DFT results

1. hafnium dioxide (HfO2) [Pca21], Al atom occupying a Hf lattice site paired with an Al atom occupying a Hf lattice site, charge -1, spin 1/2, about C1 symmetry, nucleus: O with 1 Al at 2.03 Å, 2 Hf at 2.05 to 2.16 Å and 1 O at 2.23 Å, 2.23 Å from the atom with the most spin: PBEsol on HSE06 geometries (remark: this charge is never the stable one; the electron may be partly the host's own) ¹⁷O Fermi contact term -47.1 MHz, ¹⁷O dipolar hyperfine coupling T (A∥ = a_iso + 2T) -43.6 MHz, ¹⁷O quadrupole coupling constant -3.36 MHz, net spin within the atom's Voronoi cell 0.277 electrons
2. corundum (aluminium oxide), Re atom occupying an Al lattice site, charge +2, spin 1, about C1 symmetry, nucleus: O with 1 Re at 1.88 Å and 3 Al at 1.89 to 2.12 Å, 1.88 Å from the atom with the most spin: r2SCAN on HSE06 geometries (remark: in a test radical the isotropic part was over 25% off the all-electron value) ¹⁷O Fermi contact term -4.86 MHz, ¹⁷O dipolar hyperfine coupling T (A∥ = a_iso + 2T) -5.91 MHz